Calculated properties

Calculations on the etch step (*O)3Si(CH3) + Cl(g) → (*O)3Si(CH2•) + HCl(g) (Cl• taking H) on α-cristobalite SiO₂(101) at a single-silanol coverage of 4.9 groups/nm² (computational cell spanning 1.63 nm² in the surface plane) with HSE06-D3(BJ)//r2SCAN+rVV10 (remark: not checked against measurements; without the halogen atom's spin-orbit coupling) yield an adsorption energy before reaction (negative if bound) of -0.27 eV and a reaction energy (from the separated reactants to the separated products) of 0.05 eV.
Calculations on the aqueous oxidation of the Ge-Si bond of Ge(OH)F2-SiH3 (a cluster model of SiGe) by HO2⁻ (3 further explicit waters, etchant at 1 mol/L, multistep oxidation) with ωB97M-V/SMD//B3LYP-D4 (remark: this method missed its lab check; ωB97M-V's barriers for Ge and SiGe are far above those from measured etch rates) yield a Gibbs energy barrier at 25 °C (largest rise from the reactants or any minimum reached first, even off the path) of 84.5 kJ/mol and a log10 of the Eyring rate per bond in s⁻¹ (25 °C, 1 mol/L of etchant) of -2.0.
With CCSD(T)//ωB97X-D3(BJ), we obtain for the gas-phase ligand-exchange reaction RuH₂Cl₂ + SiH₄ → RuH₃Cl + SiH₃Cl (remark: not checked against measurements; a species has a lower, rearranged form; a species is a high-lying singlet, not what would really form) a reaction enthalpy at 298 K of 31.8 kJ/mol.
With HSE06 on r2SCAN geometries, we obtain for MgZnO₂ (Pmc21) with 12.5% of the Zn sites occupied by Ge (2.6×10²¹ cm⁻³) (chemically ordered alloy, neutral supercell dopants, host r2SCAN lattice constants, m site symmetry, SOC neglected) (remark: not checked against measurements; the host is distorted throughout the cell; another form is close in energy, and other methods may prefer it) a computed mean energy of the Ge s level in the gap (above the valence band edge) of 1.86 eV, a computed bottom of the Ge s level in the gap (above the valence band edge) of 1.77 eV, a computed top of the Ge s level in the gap (above the valence band edge) of 1.95 eV, a filling of the Ge s level in the gap of 100 % and a share on Ge of the Ge s level in the gap of 32 %.